Computed values

- α-aluminum(III) oxide (space group R-3c), Zr-for-Al substitution (ZrAl), charge -1, spin 1, about C3 symmetry, nucleus: Al with 6 O at 1.82 to 2.01 Å, 3.45 Å from the atom with the most spin, mean of 3 alike: HSE (remark: the isotropic part lacks core polarization) isotropic component of the aluminum-27 hyperfine interaction 9.25 MHz, axial hyperfine coupling constant b of ²⁷Al with A∥ = a + 2b 0.64 MHz